We ran DFT-LDA on AlBN2 in P-4m2 (+1.2% shear strain between [100] and [001]) and found that its calculated band gap is 2.97 eV.
When GdGaO3 in R3c is calculated with SevenNet-0 (machine-learned potential), the lowest optical phonon at the zone centre (negative if imaginary) is 103.7 cm⁻¹.
Experiment gives unstrained ZnO (wurtzite, P63mc) a band gap of 3.37 eV (bulk). We ran BLYP on B4 zinc oxide (-3% biaxial strain in the (0001) plane) and found that its calculated band gap is 0.79 eV.
We ran PET-OMat-S (machine-learned potential) on RuCo2Ni in P-6m2 and found that its elastic constant C44 is 89.34 GPa, its Poisson's ratio (Hill average) is 0.280, its longitudinal speed of sound in a polycrystal is 5.804 km/s, its transverse speed of sound in a polycrystal is 3.208 km/s and its elastic Debye temperature is 468.0 K.
We ran SevenNet-l3i5 (machine-learned potential) on Ca2PbSnO6 in P4/mmm (remark: without LO-TO splitting) and found that its highest zone-center phonon is 713 cm⁻¹.
When a two-dimensional crystal of InSbTe3 is calculated with hybrid DFT (HSE06), the calculated band gap is 0.81 eV.
When ordered Hf0.75Zr0.25O2 in Pmm2 (+1.5% biaxial strain in the (010) plane) is calculated with PET-OMat-S+D3(BJ) (machine-learned potential), the volume is 11.3 Å³ per atom.
When SrTl2 in P63/mmc (on the lattice of BaTl2) is calculated with DFT (PBEsol), the density of states within about 0.2 eV of the Fermi level is 0.339 states/eV per atom.
When ordered W0.75Mo0.25Se2 in Imm2 (-2.25% biaxial strain in the (010) plane, other dimensions held) is calculated with GFN1-xTB (tight binding) (remark: doubtful), the hole mass (harmonic mean over directions) is 0.936 m_e.
We ran DFT (PBEsol) on ordered ReSe0.5Te1.5 in P3m1 (remark: doubtful: it includes the strain energy of another functional's geometry) and found that its formation energy is 0.13 eV per atom.
We ran DFT (r2SCAN) on TiWTe8 in P422 (+2.4% biaxial strain in the (001) plane, other dimensions held) and found that its calculated band gap is 0.00 eV.
We ran DFT (PBE) on ScTlSeTe in R3m and found that its density is 6.466 g/cm³, its mean distance to the nearest neighbour is 2.956 Å, its lattice constant a is 4.120 Å, its lattice constant c is 23.90 Å and its mean distance from the Sc site to its 6 nearest neighbours is 2.854 Å.